- Ga2In4P5As (Cm, No. 8), Ge substitutional on P (GeP) (site 2 of 5), sublattice concentration 1/15: r2SCAN calculated max. energy gap near EF 0.804 eV, calculated highest occupied to lowest unoccupied eigenvalue gap 0.000 eV
- KRb2As (P63/mmc, No. 194), neutral H interstitial (H_i), supercell size: 32 atoms, reference: pure elements: PBEsol defect formation enthalpy ΔHf 0.37 eV
- In8Cu2Li2AsP3S8 (Pm, No. 6): PET-OMat-S (machine-learned potential) cell volume per atom 24.0 Å3/atom
- MgLa2InN (P4/mmm), neutral Mg vacancy, 30-atom cell, from the pure elements: r2SCAN defect formation enthalpy ΔHf 1.20 eV
- (10-10)-oriented Al6Sc2Y surface (P6/mmm, No. 191), 13.4 Å thick: r2SCAN E_surf 1.36 J/m²
- Zn4Au2Zr3, (001) surface slab, thickness ≈ 14 Å, indexed as {10-11} in the underlying hexagonal cell, Cu substituted for the outermost Zn: HSE12s near-Fermi-level density of states (DOS, window half-width ≈ 0.2 eV) 0.538 states/eV per atom
- Pt6Mg2B (Fm-3m, No. 225): rev-vdW-DF2 near-Fermi-level density of states (DOS, window half-width ≈ 0.4 eV) 0.489 states/eV per atom
- PtRb4AsP (C2/m, No. 12): WC near-Fermi-level density of states (DOS, window half-width ≈ 0.4 eV) 0.701 states/eV per atom
- PdPt4Fe (P4/mmm, No. 123): LDA (remark: doubtful: it includes the strain energy of another functional's geometry) formation energy from the elements -0.08 eV/atom
- Ga7Ag (Fm-3m, No. 225), neutral Ag-on-Ga antisite defect (AgGa) (next to 2 Ag and 10 Ga), 32-atom supercell, Ga-rich conditions: r2SCAN (remark: doubtful: it includes the strain energy of another functional's geometry) defect formation enthalpy ΔHf -1.11 eV
- AuPt3Sb8 (R-3, No. 148): PET-OMat-S (machine-learned potential) B0 97 GPa
- (1 0 0)-oriented GaIn5P6 surface (C2, No. 5), 18.5 Å thick: HSE06 calculated E_gap 1.75 eV
- La3IrSn3Ge2 (P-62m), (10-10) surface, 19.8 Å film: r2SCAN (remark: doubtful: the cells may differ in a second way, such as a distortion that only some of them made, so their differences needn't come from the stated change) E_surf 0.56 J/m²
- Ga2In5AsSb6 (Cm, No. 8), neutral Ga vacancy defect (VGa) (next to 4 Sb), 42 atoms per supercell: r2SCAN (remark: doubtful: the moment doesn't fit the electron count, so bands are partly filled on this k-mesh) net magnetic moment of the simulation cell (spin only) 1.209 Bohr magnetons, maximum spin magnetic moment on a single atom 0.172 Bohr magnetons
- Al9Ni2Sr (P6/mmm, No. 191), Pd substitutional on Ni (PdNi), sublattice concentration 1/12: SevenNet-l3i5 (machine-learned potential) substitution energy -0.19 eV
- (1 0 0)-oriented Ir2Ti2Y surface (I4/mmm, No. 139), 8.4 Å thick: LDA electron work function 4.06 eV
- (1 1 0)-oriented Mo3Nb2Ti surface (P4/mmm, No. 123), 6.7 Å thick: r2SCAN nearest-neighbor distance averaged over all atoms 2.722 Å, slab thickness between the outermost nuclei 4.478 Å, shortest nearest-neighbor distance 2.677 Å
- Al2CuNiCo (P3m1, No. 156): SCAN near-Fermi-level density of states (DOS, window half-width ≈ 0.4 eV) 0.565 states/eV per atom
- ZnLiNaSe2 (C2/m, No. 12): PBEsol cell volume per atom 21.8 Å3/atom
- CoPt4Ni3 (C2/m): HSEsol near-Fermi-level density of states (DOS, window half-width ≈ 0.4 eV) 0.302 states/eV per atom, spin polarisation near the Fermi level -7.94 %, maximum spin magnetic moment on a single atom 2.220 Bohr magnetons
- (0001)-oriented plutonium(III) chloride surface (P63/m, No. 176), 6.2 Å thick: MVS (remark: doubtful) electron work function 4.65 eV
- PdBaGeSi2 (I4mm, No. 107): r2SCAN near-Fermi-level density of states (DOS, window half-width ≈ 0.2 eV) 0.345 states/eV per atom
- V9Ir (C2/m), (100) surface, 12.0 Å film: HSEsol near-Fermi-level density of states (DOS, window half-width ≈ 0.2 eV) 0.860 states/eV per atom
- (11-20)-oriented InCdSbS surface (R3m, No. 160), 8.8 Å thick: LDA electron affinity (EA) 4.26 eV